We ran DFT-r2SCAN on orthorhombic Ga3SnV12 (space group Pmmm, No. 47) and found that its dNN(V–V) is 2.33 Å, its nearest-neighbour V–Ga distance is 2.65 Å and its nearest-neighbour V–Sn distance is 2.73 Å.
We ran r2SCAN+rVV10 on monoclinic H5IO6 (space group P2_1/c, No. 14) and found that its average electron effective mass is 0.67 m₀.
We ran DFT-HSE06 on rhombohedral GdLi8O6 (space group R-3, No. 148) and found that its calculated single-spin-channel band gap is 7.27 eV.
When orthorhombic La2Li2Si3 (space group Cmcm, No. 63) is calculated with DFT-r2SCAN, the average Bader charge of Li is 0.84 e, the average Bader charge of La is 1.40 e and the average Bader charge of Si is -1.49 e.
When CaSnI4 (space group C2/m) is calculated with r2SCAN+rVV10, the average Bader volume of Ca is 14.6 Å3, the average Bader volume of Sn is 25.1 Å3 and the average Bader volume of I is 50.5 Å3.
We ran r2SCAN+U on orthorhombic O12Pu3Rb4Y (space group Immm, No. 71) and found that its atomic volume is 15.9 Å³ per atom.
When monoclinic Cl4Cs2F2Mo (space group C2/m, No. 12) is calculated with r2SCAN+U+rVV10, the calculated energy gap is 1.76 eV.
When hexagonal Ag6BaSr2 (space group P6/mmm, No. 191) is calculated with DFT-r2SCAN, the modulus of rigidity is 17.1 GPa, the Young's modulus E is 45.0 GPa, the Poisson coefficient is 0.31, the volumetric mass density is 6.40 g/cm^3, the bulk modulus −V(∂P/∂V) is 36.8 GPa and the elastic anisotropy index Aᵁ is 0.37.
We ran DFT-r2SCAN on NaBaScSi2O7 (space group P21/m) and found that its single-crystal elastic constant C46 is 16.0 GPa.
We ran r2SCAN+rVV10 on monoclinic Cl4PRb (space group C2/m, No. 12) and found that its hole effective mass along the b axis is 1.0 m₀ and its a-axis hole mass mh,a is 7.0 m₀.
When monoclinic CsErGeSe3 (space group P2_1/m, No. 11) is calculated with r2SCAN+rVV10, the electron effective mass along the b axis is 0.16 m₀, the electron effective mass at 4° from the a axis is 2.2 m₀ and the effective mass of electrons at an angle of 4° to the normal of the ab plane is 21 m₀.
We ran r2SCAN+rVV10 on monoclinic BeBiCsTe3 (space group P2_1/m, No. 11) and found that its nearest-neighbour Be–Te distance is 2.45 Å, its nearest-neighbour Bi–Te distance is 2.99 Å and its nearest-neighbour Cs–Te distance is 3.82 Å.
When rhombohedral Co3ZnZr2 (space group R-3m, No. 166) is calculated with DFT-r2SCAN, the imaginary part of the interband dielectric function at 3 eV is 18 and the imaginary part of the interband dielectric function at 5 eV is 7.7.
When BaAl2TiO6 (space group C2/c) is calculated with DFT-r2SCAN, the bulk modulus divided by modulus of rigidity is 4.72, the longitudinal elastic wave velocity (vl) is 6.16 km/s, the transverse acoustic velocity is 2.50 km/s, the average speed of sound is 2.84 km/s, the Debye temperature is 350 K and the minimum lattice thermal conductivity κ_min is 1.1 W m⁻¹ K⁻¹.
We ran DFT-r2SCAN on monoclinic B2K2La2O7 (space group P2_1/c, No. 14) and found that its nearest-neighbour B–O distance is 1.36 Å, its nearest-neighbour La–O distance is 2.37 Å and its nearest-neighbour K–O distance is 2.67 Å.
We ran DFT-r2SCAN on orthorhombic Bi2InPd3 (space group Cmcm, No. 63) and found that its width of the hyperbolic frequency range is 0.00 eV and its mean imaginary dielectric constant ε₂ due to interband transitions at wavelengths of 800 to 2500 nm is 55.